Simulation summary

With hybrid DFT (HSE06), we obtain for tetragonal ordered ZnTe₀.₅Se₀.₅ [P4̄m2] a ΔE_f of -0.72 eV atom⁻¹.
Calculations on orthorhombic B₆NP₅ [Pmm2] (under biaxial strain of +3% in the (001) plane) with DFT-LDA yield a directional harmonic mean hole mass ⟨1/m_h*⟩⁻¹ of 0.312 m_e.
Calculations on monoclinic SnGe₆S₂Se₅ [C2/m] with DFT (r2SCAN) yield a density of electronic states g(E) within roughly 0.4 eV on either side of the Fermi level of 0.050 states/eV per atom.
With hybrid DFT (HSE06), we obtain for tetragonal CdTiN₂ [I4̄2d] a calculated electronic band gap of 2.81 eV.
With DFT (PBEsol), we obtain for NpOs2Si2 [I4/mmm] a magnetization M of 0.64 Bohr magnetons per atom.
Calculations on monoclinic C₈H₁₈N₂S₄ [C2/m] with HSE06+D3(BJ) yield a calculated E_g (direct) of 3.118 eV and a directional harmonic mean hole mass ⟨1/m_h*⟩⁻¹ of 2.608 m_e.
Calculations on orthorhombic Cu₃Ag [Pmm2] with WC (remark: doubtful) yield a mean Fermi speed of 9.639 10⁵ m/s.
Calculations on Cs5KSb2 [P-6m2] with DFT (PBEsol) yield a mean atomic volume of 50.9 A^3/atom.
Calculations on Cs3K2AgSb2 [R-3m] (-2.4% biaxial strain in the (10-10) plane) with hybrid DFT (HSE06) yield a calculated E_g (direct) of 2.018 eV, a strain energy of 5.295 meV per atom and a half-trace of the in-plane stress tensor (compression negative) of -0.853 GPa.
Calculations on rhombohedral RuZrWN₂ [R3m] with PBEsol+DMFT yield a maximum long-time d-shell magnetic moment in the paramagnetic phase of 0.102 μB, a largest instantaneous d-shell magnetic moment of 1.482 μB and a quasiparticle mass enhancement of 1.053.
With DFT (PBEsol), we obtain for orthorhombic AlAsO₄ [C222₁] (under biaxial strain of -2% in the (001) plane) a calculated E_g (direct) of 3.962 eV.
Calculations on hexagonal LaSH [P6̄m2] with DFT (PBEsol) yield a mean atomic volume of 17.6 A^3/atom.